Crystal; Symmetry; Functional; Result
In6P5Sb; C222; r²SCAN; "mass per unit volume 4.918 g/cc; ⟨d_NN⟩ 2.584 Å; unit-cell edge length a 6.017 Å; cell length b 18.01 Å; cell length c 6.016 Å; mean bond length between the Sb site and its 4 nearest neighbours 2.760 Å"
rhombohedral In7N3Sb4; R3, rhombohedral; r²SCAN; "mass per unit volume 6.410 g/cc; ⟨d_NN⟩ 2.417 Å; unit-cell edge length a 10.87 Å; cell length c 10.12 Å; d_avg (In site to first-shell neighbours) 2.364 Å"
orthorhombic Au2InGaO4; Pmma, orthorhombic; r²SCAN; "mass per unit volume 9.992 g/cc; ⟨d_NN⟩ 2.039 Å; unit-cell edge length a 12.32 Å; cell length b 3.154 Å; cell length c 5.495 Å; mean bond length between the Au site and its 2 nearest neighbours 2.068 Å"
Pd5Ge; C2/m; r²SCAN; "mass per unit volume 11.21 g/cc; ⟨d_NN⟩ 2.531 Å; unit-cell edge length a 9.028 Å; cell length b 4.264 Å; cell length c 5.396 Å; β (conventional cell) 120.4 degrees"